When a (100) film of AuAg4In (about 13 Å thick (on the ordered crystal's own axes), with Cu for the outermost Ag) is calculated with DFT-PBEsol, the electronic density of states near the Fermi level (within about 0.2 eV) is 0.316 states/eV per atom.